*CH₃CC → *CH₂CC + *H over Ru(101̄5) by optB88-vdW//rev-vdW-DF2 (remark: not checked against measurements) => surface reaction energy ΔE, each adsorbate in its own cell -0.18 eV
surface reaction SiH₄* + F* ⟶ SiH₃* + HF* on the Mo(111) slab by rev-vdW-DF2 (remark: not checked against measurements) => surface reaction energy ΔE, each adsorbate in its own cell -0.30 eV